Calculated properties

CaTh(PO4)2 (space group P-1) / r²SCAN shifted to the HSE06 gap / n at 589 nm along the indicatrix axis 25° from the crystallographic c axis 1.75 / 589 nm refractive index along an indicatrix axis inclined at 29° to b 1.77 / refractive index along the a axis at 589 nm 1.79; vs experimental value: CaTh(PO4)2 (brabantite, P21/c): refractive index 1.78 (single crystal, at 589 nm)
triclinic ZrS₂Br₂ (space group P1̄) / r²SCAN+rVV10 shifted to the HSE06 gap / n at 589 nm along the indicatrix axis 45° from the crystallographic c axis 2.39 / n(589 nm) at 21° from the a axis 2.44 / 589 nm refractive index along an indicatrix axis inclined at 23° to b 2.50
orthorhombic BaNd₂O₄ (space group Pnma) / r²SCAN shifted to the HSE06 gap / refractive index along the a axis at 589 nm 2.01 / index of refraction along b at a wavelength of 589 nm 2.05 / refractive index nc at 589 nm 2.03
rhombohedral Li₂CaMg₂Si₂ (space group R3̄m) / r²SCAN shifted to the HSE06 gap / refractive index at 589 nm (E ⊥ c) 5.40 / refractive index nc at 589 nm 5.60
OsSb2 (space group Pnnm) / r²SCAN shifted to the HSE06 gap / refractive index along the a axis at 589 nm 4.82 / index of refraction along b at a wavelength of 589 nm 4.25 / refractive index nc at 589 nm 4.29
triclinic CsBiCuBr₆ (space group P1) / r²SCAN+rVV10 shifted to the HSE06 gap / n(589 nm) at 45° from the a axis 2.15 / 589 nm refractive index along an indicatrix axis inclined at 46° to b 2.06 / n(589 nm) at 46° from the a axis 2.54
rhombohedral FrLuPo₂ (space group R3̄m) / r²SCAN shifted to the HSE06 gap + spin-orbit coupling / refractive index at 589 nm (E ⊥ c) 3.80 / refractive index nc at 589 nm 2.94
trigonal Th₂PuO₆ (space group P3̄m1) / r²SCAN shifted to the HSE06 gap / refractive index at 589 nm (E ⊥ c) 2.17 / refractive index nc at 589 nm 2.12
orthorhombic ordered AgTe₀.₅SeS₀.₅ (space group Cmc2₁) / r²SCAN+rVV10 shifted to the HSE06 gap / refractive index along the a axis at 589 nm 3.70 / index of refraction along b at a wavelength of 589 nm 3.04 / refractive index nc at 589 nm 3.26
orthorhombic Pb₄Sn₂Ta₂O₁₃ (space group Imm2) / r²SCAN shifted to the HSE06 gap / refractive index along the a axis at 589 nm 2.39 / index of refraction along b at a wavelength of 589 nm 2.35 / refractive index nc at 589 nm 2.36
monoclinic Na₂NpHfN₄ (space group P2/m) / r²SCAN shifted to the HSE06 gap / n(589 nm) nearly ⊥ ab 2.29 / index of refraction along b at a wavelength of 589 nm 2.99 / n(589 nm) at 3° from the a axis 3.20
TlAtO3 (space group R3m) / r²SCAN shifted to the HSE06 gap + spin-orbit coupling / refractive index at 589 nm (E ⊥ c) 2.84 / refractive index nc at 589 nm 2.57
Cm4Po3S4 (space group C2/m) / r²SCAN+rVV10 shifted to the HSE06 gap / n(589 nm) at 39° from the a axis 3.82 / index of refraction along b at a wavelength of 589 nm 3.21 / n at 589 nm along the indicatrix axis 51° from the crystallographic c axis 3.36
monoclinic TlHSeO₄ (space group P2₁/m) / r²SCAN shifted to the HSE06 gap / index of refraction along b at a wavelength of 589 nm 1.81 / n(589 nm) at 48° from the a axis 1.83 / n at 589 nm along the indicatrix axis 38° from the crystallographic c axis 1.92
monoclinic Ac₂ScInO₆ (space group P2₁/c) / r²SCAN shifted to the HSE06 gap / n(589 nm, E ⊥ ab) 2.06 / index of refraction along b at a wavelength of 589 nm 2.07 / refractive index along the a axis at 589 nm 2.08
tetragonal Na₂BaTiO₄ (space group I4̄2m) / r²SCAN shifted to the HSE06 gap / refractive index at 589 nm (E ⊥ c) 1.84 / refractive index nc at 589 nm 1.85
monoclinic barium ditelluride (space group C2/c) / r²SCAN+rVV10 shifted to the HSE06 gap / n(589 nm) at 3° from the a axis 1.85 / index of refraction along b at a wavelength of 589 nm 1.80 / n(589 nm) nearly ⊥ ab 2.39
triclinic BiCuW₂O₈ (space group P1̄) / r²SCAN shifted to the HSE06 gap / n at 589 nm along the indicatrix axis 14° from the crystallographic c axis 2.30 / n(589 nm) at 13° from the a axis 2.59 / 589 nm refractive index along an indicatrix axis inclined at 33° to b 2.78
monoclinic SrYb(CN₂)Br₂ (space group Cm) / r²SCAN shifted to the HSE06 gap + spin-orbit coupling / n at 589 nm along the indicatrix axis 23° from the crystallographic c axis 1.91 / index of refraction along b at a wavelength of 589 nm 1.93 / n(589 nm) at 15° from the a axis 2.16
V2O3(SeO3)2 (space group P21/c) / r²SCAN+rVV10 shifted to the HSE06 gap / n at 589 nm along the indicatrix axis 36° from the crystallographic c axis 2.15 / index of refraction along b at a wavelength of 589 nm 2.27 / n(589 nm) at 47° from the a axis 2.36
tetragonal TlVCl₄ (space group I4₁/amd) / r²SCAN+U+rVV10 shifted to the HSE06 gap / refractive index at 589 nm (E ⊥ c) 1.81 / refractive index nc at 589 nm 1.86
monoclinic ZnIn₂Se₂S₂ (space group C2) / r²SCAN+rVV10 shifted to the HSE06 gap / index of refraction along b at a wavelength of 589 nm 2.67 / n(589 nm) nearly ⊥ ab 2.70 / n(589 nm) at 4° from the a axis 2.82
tetragonal Cr₂TeO₆ (space group P4₂/mnm) / r²SCAN+U shifted to the HSE06 gap / refractive index at 589 nm (E ⊥ c) 2.10 / refractive index nc at 589 nm 2.27
C14H20O2 (space group P21/c) / r²SCAN+rVV10 shifted to the HSE06 gap / refractive index nc at 589 nm 1.57 / index of refraction along b at a wavelength of 589 nm 1.63 / RI (589 nm, ⊥ bc plane) 1.89
monoclinic HgMn(SeO₄)₂ (space group C2/m) / r²SCAN+U shifted to the HSE06 gap / index of refraction along b at a wavelength of 589 nm 1.89 / n at 589 nm along the indicatrix axis 20° from the crystallographic c axis 1.92 / n(589 nm) at 24° from the a axis 1.96
monoclinic Ba₂CrTaSe₆ (space group C2/m) / r²SCAN+rVV10 shifted to the HSE06 gap / index of refraction along b at a wavelength of 589 nm 3.38 / n(589 nm) at 4° from the a axis 3.92 / n(589 nm) nearly ⊥ ab 4.46
tetragonal Ca₂PbSnTe₄ (space group P4/mmm) / r²SCAN+rVV10 shifted to the HSE06 gap / refractive index at 589 nm (E ⊥ c) 3.99 / refractive index nc at 589 nm 5.48
trigonal Ra₃Co₂H₁₂ (space group P3̄m1) / r²SCAN shifted to the HSE06 gap / refractive index at 589 nm (E ⊥ c) 1.95 / refractive index nc at 589 nm 1.94
C10H18MnN4O10 (space group C2/m) / r²SCAN+U+rVV10 shifted to the HSE06 gap / index of refraction along b at a wavelength of 589 nm 1.49 / n at 589 nm along the indicatrix axis 21° from the crystallographic c axis 1.79 / n(589 nm) at 13° from the a axis 1.82
Rb2Pb2Te2S (space group C2/m) / r²SCAN+rVV10 shifted to the HSE06 gap / n(589 nm) nearly ⊥ ab 2.89 / n(589 nm) at 4° from the a axis 3.73 / index of refraction along b at a wavelength of 589 nm 3.97
orthorhombic C₄H₁₀O₂SSn (space group Pnma) / r²SCAN+rVV10 shifted to the HSE06 gap / refractive index along the a axis at 589 nm 1.72 / index of refraction along b at a wavelength of 589 nm 1.68 / refractive index nc at 589 nm 1.72
orthorhombic NaCuZrS₃ (space group Cmcm) / r²SCAN shifted to the HSE06 gap / refractive index along the a axis at 589 nm 3.12 / index of refraction along b at a wavelength of 589 nm 2.77 / refractive index nc at 589 nm 3.38